Simulation summary

Calculations on Co on Si's site in 4H-SiC (P63mc) (4H polytype, hexagonal (h) Si site, charge -2, 3 unpaired electrons, no free-carrier scattering, 1e20 defects/cm³, averaged over directions) with HSE06 (partly with r²SCAN force constants) + T-matrix and Boltzmann transport (remark: the same calculation in r2SCAN missed its lab check on dopants that give free carriers; leaves out scattering by the defect's spin or reorientation; from a small supercell, whose images affect the defect strongly) yield a lattice thermal conductivity κ_L at room temperature in the mass-only approximation for defect scattering of 290 W/m·K.